Task: estimate the r2SCAN+rVV10 result for PbSe2 [I4/mcm].
Answer: G-modulus 22.4 GPa, elastic modulus (E) 59.1 GPa, ν 0.32, crystal density 7.56 g cm⁻³, bulk modulus B 53.6 GPa and elastic anisotropy (universal index) 1.4